Within GW (G₀W₀@HSE06), Ba₂LaTaO₆ in I4/m is found to have a computed minimum direct band gap of 5.657 eV.
Within WC, baddeleyite-type TaNO ((010)-plane biaxial strain: +1.6%) is found to have a computed bandgap of 1.90 eV. Measurements on unstrained TaNO (P21/c) find a band gap of 2.5 eV.
Within DFT-HSE06, Cs₂AgBr in R3m is found to have a computed minimum direct band gap of 2.278 eV.
Ru₂AuAl₃ in P4/mmm was studied in DFT-PBEsol, where its elastic stiffness constant C33 equals 330.6 GPa, its elastic stiffness constant C44 equals 90.30 GPa, its ħω_p (directional average) equals 5.181 eV, its free-carrier plasma energy in the ab plane equals 5.614 eV, its ωp ∥ c equals 4.184 eV and its orientation-averaged ρλ product equals 14.98 10⁻¹⁶ Ω m².